DFT results

B3LYP-D4/C-PCM gives Zn-O bond cleavage in Zn(OH)(H₂O)₂-OSn(OH)₃ (a cluster model for In, Ga, Zn or Sn oxides such as IGZO or ITO) by aqueous H₃PO₄ (plus 3 explicit H2O, etchant conc. 1 M, route beginning with attachment of the incoming group to the metal) (remark: this method missed its lab check; the metal has fewer neighbors than in many solids, so may react far more easily than its film; the metal may hold too few waters; ωB97M-V's barriers on metals are below measured ones; forms with a further bridge, which can be much lower, were left out) a free-energy increase ΔG at 25 °C between the two states identified by ωB97M-V as setting the barrier of 11.6 kJ/mol.
DFT-r2SCAN gives a vacancy of Si in ZrSiO4 in I41/amd (in its lowest form at each charge) (remark: a doubtful state; not checked against measurements) a relaxation volume in charge state -1 with the Fermi level at the valence band maximum of 3.9 Å^3 and a V_rel (q = -1, EF = CBM) of -0.5 Å^3.
rev-vdW-DF2 predicts that the reaction SiH2I2* → SiH2I* + I* on Si-terminated C49-TiSi2(021) (axes a < c < b) (remark: it probably has a faster way to split; the saddle is mainly another motion than the bond's breaking; further bonds break past the saddle) has a dTS(I-Si), breaking bond of 2.48 Å, a magnitude of the imaginary vibrational wavenumber at the saddle point, slab kept rigid of 31 cm⁻¹, a Bader charge on the adsorbate in the transition state (net) of -0.10 e and a zero-point energy correction to the forward activation energy of -0.04 eV.
PBEsol on HSE06 geometries gives a substitutional Cu dopant in diamond cubic Si (charge 0, spin 1/2, about Cs symmetry, nucleus: Si with 3 Si at 2.32 to 2.39 Å and 1 Cu at 2.33 Å, 3.67 Å from the atom with the most spin) (remark: not the lowest state that a search found; not HSE06's ground state; a mean over unlike nuclei or directions; may be spin-contaminated; sensitive to the k-mesh; rough, as it's sensitive to the k-mesh; the isotropic part lacks core polarization) a ²⁹Si isotropic hyperfine coupling constant of 10.9 MHz and an anisotropic HF interaction constant b for ²⁹Si (defined by A∥ = a + 2b) of 1.80 MHz.
r2SCAN with semicore states predicts that an O atom (bonded to 3 In at 2.10 to 2.13 Å) in amorphous In2O3 (defect-free, quenched sample 1) (remark: such values missed their lab check; a learned potential made the glass) has a ¹⁷O quadrupolar coupling constant C_Q of 4.28 MHz.
rev-vdW-DF2 gives the elementary step *SiCl₂OC(CH₃)(CHC(CH₃)(O)) → *SiClOC(CH₃)(CHC(CH₃)(O)) + *Cl on the Si termination of RhSi(011) (structure type MnP, cell axes b < a < c) (remark: this method missed its lab check) an intrinsic activation energy of the surface step, from the adsorbed reactant of 0.21 eV.
PBEsol ΔSCF on r2SCAN+rVV10 geometries predicts that a surface O atom (bonded to 3 Mo, and to Ta of the adsorbate; 0.1 Å above the adsorbate-free surface's top heavy atom; one of 2 alike) beside reacted TaCl5 (split into Cl4Ta (on Mo and O) and Cl (on Mo)) on O(2×1)/Mo(110) with threefold-hollow adsorption at θ_O = 0.5 (coverage 0.89 × 10¹⁴ cm⁻²) (remark: its lab check passed, but had no case like this; other products may be lower) has a binding energy of the O 1s photoemission line (zero at the Fermi level, calibrated using one measured line) of 531.40 eV.
rev-vdW-DF2 predicts that the reaction Ru(CH2CHCHCH)(PhEt)* → Ru(PhEt)* + CH2CHCHCH* on Ru(0001) (PhEt: ethylbenzene) has a dTS(Ru-C), breaking bond of 2.63 Å, a magnitude of the imaginary vibrational wavenumber at the saddle point, slab kept rigid of 98 cm⁻¹, a Bader charge on the adsorbate in the transition state (net) of -0.31 e and a zero-point energy correction to the forward activation energy of -0.02 eV.